## YCu2O4 (space group #15), P-on-O substitution (P_O), 1 out of 16
HSE12 results
remark: doubtful: the cell isn't fully relaxed
density of states within about 0.4 eV of the Fermi level: 0.000 states/eV per atom
net spin moment of the cell: 5 μB
largest spin moment on one atom: 0.747 μB

## Ag6SiSO8 (space group #141)
M06-SX results
remark: doubtful
calculated widest gap near the Fermi level: 1.257 eV

## BeGeP2 (space group #43)
HSE06 hybrid DFT results
volume: 17 Å³ per atom

## Fe6Ga (space group #166)
HSE06 hybrid DFT results
density of states within about 0.2 eV of the Fermi level: 0.442 states/eV per atom
spin polarisation near the Fermi level: -48.01 %
largest spin moment on one atom: 3.013 μB

## ZrTi4NbN6 (space group #156), neutral antisite Zr on the Nb sublattice (Zr_Nb), 48-atom supercell, referenced to the pure elements
r2SCAN+D3(BJ) results
remark: doubtful: the cells may differ in a second way, such as a distortion that only some of them made, so their differences needn't come from the stated change
formation energy: -1.5 eV

## RuAl2 (space group I4/mmm), Pb substituting for Ru, 4.17% Pb
r2SCAN meta-GGA results
lattice constant a: 3.157 Å
lattice constant c: 8.404 Å
mean distance from the doped site to its 14 nearest neighbours: 2.930 Å
change in volume per atom: 1.749 %

## BiIn2GaS6 (space group P21/m)
r2SCAN+D4 results
formation energy: -0.8 eV per atom

## PdCu4In (space group #216), Zn-on-Cu substitution (Zn_Cu), 1 out of 16
r2SCAN meta-GGA results
lattice constant a: 6.885 Å
mean distance from the doped site to its 6 nearest neighbours: 2.430 Å
change in volume per atom: 0.675 %